Formula, Symmetry, System, Method, Phonon frequency below which 50% of the heat is carried for a grain size of 100 nm [cm⁻¹], Phonon frequency below which 90% of the heat is carried for a grain size of 100 nm [cm⁻¹]
Cu2HgSnTe3Se, Cm, at 300 K, r²SCAN+rVV10, 40, 83
olivine-type TmNaGeO4, -, at 600 K, r²SCAN, 65, 203
A-type yttrium sesquioxide, P-3m1, at 600 K, r²SCAN, 108, 400
MgMoO4, Cmcm, at 300 K, r²SCAN, 100, 280
SrCa2N2, P-3m1, at 300 K, r²SCAN, 122, 341
Sr6YRhB6O18, R-3, at 600 K, r²SCAN, 54, 167
Th2N2S, P-3m1, at 600 K, r²SCAN, 79, 172
rosiaite-type lead metaantimonate, -, at 600 K, r²SCAN, 121, 331
GaAgGeO4, I-4, at 300 K, r²SCAN, 55, 183
BaSrMgTe3, Pnma, at 300 K, r²SCAN+rVV10, 42, 92
Ca5Sb2Te2, Cmce, at 600 K, r²SCAN+rVV10, 40, 126
Y2CSe, R-3m, at 300 K, r²SCAN, 112, 181